First-principles data

crystal  symmetry  functional  remark  highest phonon wavenumber at q = 0 (without LO–TO splitting) [1/cm]
Ge2LaPd  Cmcm  r2SCAN meta-GGA  without LO-TO splitting  232
SSeSn2  Pmc21  r2SCAN+rVV10  without LO-TO splitting  272
AsLiO3  C2/c  r2SCAN meta-GGA  without LO-TO splitting  961
Sr6Sc2Al4O15  C2  r2SCAN meta-GGA  without LO-TO splitting  945
ScSe3Y  Pnma  r2SCAN meta-GGA  without LO-TO splitting  279
Ba2CrTaS6  R-3m  r2SCAN meta-GGA  has imaginary modes; without LO-TO splitting  449
CuRb2Se4Ta  Fddd  r2SCAN+rVV10  without LO-TO splitting  293
O5Sc2Zn2  R3m  r2SCAN meta-GGA  without LO-TO splitting  690
HfZr2Pt4Sb4  I-42m  r2SCAN meta-GGA  without LO-TO splitting  231
AlBiO3  P4mm  r2SCAN meta-GGA  has imaginary modes; without LO-TO splitting  685
FeInO6Te  P42nm  r2SCAN+U  without LO-TO splitting  773
AlGa2O6V  C2/c  r2SCAN+U  without LO-TO splitting  777